hybrid DFT (HSE06) gives Ga substituting for Cd (site 3 of 8) in Cd4SSe3 [P3m1] (1 in 24) a theoretical gap between filled and empty levels of 0.000 eV. DFT-PBEsol predicts that Ga5N2As2Sb [R3m] has a theoretical gap between filled and empty levels of 0.000 eV. hybrid DFT (HSE06) predicts that V_S^{×} in Hf2SSe3 [P3m1] (24-atom host supercell) (remark: doubtful: the moment doesn't fit the electron count, so bands are partly filled on this k-mesh) has a theoretical gap between filled and empty levels of 0.000 eV, a net spin moment of the cell of 1.5 μB and a largest spin moment on one atom of 0.185 μB. DFT (LDA) predicts that P_S (2-fold site) in PdGeS2Se [C2/m] (site fraction 1/12) has a theoretical gap between filled and empty levels of 0.060 eV. PBEsol+D3 gives Si_Ga (site 4 of 7) in AlGa7Se7S [P3m1] (site fraction 1/21) a theoretical gap between filled and empty levels of 0.000 eV. r2SCAN+rVV10 gives Mg substituting for Fe in Rb3FeO3 [C2/m] (1 in 6) a theoretical gap between filled and empty levels of 0.414 eV. mBEEF predicts that SbSe [P-3m1] has a theoretical gap between filled and empty levels of 0.000 eV. hybrid DFT (HSE06) gives Ge_Al in silver aluminium diselenide [P3m1] (25% Ge-doped) a theoretical gap between filled and empty levels of 0.000 eV. DFT-PBEsol gives Ag_Cd (site 3 of 3) in HgCdSeTe [Cm] (11.1% Ag-doped) a theoretical gap between filled and empty levels of 0.000 eV. DFT-PBEsol predicts that Ga substituting for Si (next to 2 Ge and 2 Si) in SnGe3Si6 [I-4m2] (1 in 30) has a theoretical gap between filled and empty levels of 0.000 eV. DFT-PBEsol predicts that In_As^{×} (site 3 of 5) in AlIn7As5Sb3 [Pm] (32-atom host supercell) has a theoretical gap between filled and empty levels of 0.000 eV. hybrid DFT (HSE06) gives Tl6Na2TeBr7 [Cm] (middle pair) a theoretical gap between filled and empty levels of 1.411 eV. DFT (r2SCAN) gives In5AlAs4Sb2 [P3m1] a theoretical gap between filled and empty levels of 0.000 eV. DFT-PBEsol gives P_i^{×} in Al7P6Sb [R3] (56-atom host supercell) a theoretical gap between filled and empty levels of 0.000 eV. rSCAN gives rock-salt stannous telluride (remark: doubtful: the cells may differ in a second way, such as a distortion that only some of them made, so their differences needn't come from the stated change) a theoretical gap between filled and empty levels of 0.148 eV. AM05 predicts that Cd_Zn in SnZnAsSb [I2_12_12_1] (site fraction 1/10) has a theoretical gap between filled and empty levels of 0.000 eV.